Calculated properties

Formula; Case; Theory; Remark; Shortest bond length Al-Al [Å]; Longest bond length Al-Al [Å]; Bond length Al-Si (to the adsorbate) [Å]
pristine aluminum (111) substrate; "surface Al atom (bonded to 9 Al, and to Si of the adsorbate; 0.2 Å above the adsorbate-free surface's top heavy atom) beside reacted SiCl4 (split into Cl3Si (on Al) and Cl (on Al)), at a coverage of 0.91/nm²"; r2SCAN+rVV10; other products may be lower; 2.83; 2.95; 2.49